{"compound": "Si: silicon with 1 C, 1 O, 1 Si and 1 H added, structure 704426", "method": "PBEsol", "relative energy (starting structure = 0) [eV]": -0.16}